First-principles data

GGA-PBE predicts that a (001) film of CuAl4 (about 12 Å thick ({311} on the underlying cubic axes), with Mg for the outermost Al) has a workfunction of 3.65 eV.

GGA-PBE predicts that a (001) slab of HfSnO4 (space group #13) (10.6 Å film) has an ionisation energy of 5.94 eV.

revPBE predicts that PdNiSi2 (space group Pmn21) (remark: doubtful) has an average DOS within approximately ±0.2 eV of the Fermi level of 0.248 states/eV per atom.

DFT-LDA predicts that a (11-20) slab of rhombohedral germanium telluride (16.9 Å film) has an ionisation energy of 4.88 eV.

SevenNet-l3i5 (machine-learned potential) gives Sn substituting for Al in Sc2AlInN4 (space group P2/m) (1 in 4) a substitutional energy of 2.90 eV.

GGA-PBEsol predicts that a (10-10) film of Ti (about 10 Å thick, with Al for the outermost Ti) has an average DOS within approximately ±0.2 eV of the Fermi level of 1.271 states/eV per atom.

GGA-PBE gives TiHfNbC3 (space group #156) an average DOS within approximately ±0.4 eV of the Fermi level of 0.259 states/eV per atom.

r²SCAN gives a (110) slab of V2MnCo (space group #123) (4.0 Å film) (remark: doubtful) a workfunction of 4.44 eV.

GGA-PBEsol gives a (110) slab of AgSe (space group #216) (8.3 Å film) a workfunction of 5.68 eV.

GGA-PBE gives Y2HfZrO7 (space group #74) a formation energy of -3.54 eV atom⁻¹.

PBE+D3(BJ) gives a sheet of delta-GaSe (space group P63mc) (4 layers) an ionisation energy of 5.24 eV. Experiment gives GaSe (phase not stated) an ionisation energy of 5.4 eV.

PBE+D3(BJ) predicts that Sb8Se5STe6 (space group #1) has a computed direct gap Eg,dir of 0.157 eV.